Compound  Symmetry  Case  Method  Remark  Calculated band gap [eV]  experiment
In4GaAs2Bi3  I-4m2, #119  (100) surface, 4.6 Å slab  DFT (LDA)  doubtful: the gap is so narrow that the bands may be crossed or inverted  0.1  -
Hg2Mg3Zn3S4Se4  P1  -  DFT (PBE)  -  1.1  -
GaAl2P3  -  (010)-oriented film, ≈12-Å-thick layer, film plane {110} in the underlying cubic frame, outermost P exchanged for Sb  PBE+D3  doubtful: the gap is so narrow that the bands may be crossed or inverted  0.1  -
YSc2AlN4  P2/m, #10  -  DFT (LDA)  -  0.2  -
zinc-blende GaAs  F-43m  -  hybrid DFT (HSE06)  -  1.0  band gap 1.42 eV (sphalerite, 298 K)
TiW2Se3Te3  -  sheet  DFT (PBE)  -  0.0  -
α-cristobalite GeO2  P41212  (001) surface, 9.0 Å film  HSE06@PBE  -  3.8  bulk GeO2 (rutile, P42/mnm): band gap 4.68 eV
Cd3HgS4  P-43m, #215  -  DFT (PBEsol)  -  0.6  -